crystal & symmetry & case & theory & remark & isotropic ¹³C hyperfine coupling a [MHz] & axial ¹³C hyperfine coupling b (A∥ = a + 2b) [MHz] & net spin on the atom (in its Voronoi cell) [electrons] \\
\hline
4H-SiC & P63mc & interstitial Ti, 4H polytype, charge +3, spin 1/2, about Cs symmetry, nucleus: C with 4 Si at 1.77 to 1.90 Å, 3.96 Å from the atom with the most spin & PBEsol on HSE06 geometries & a mean over unlike nuclei or directions & 6.14 & 0.92 & 0.005 \\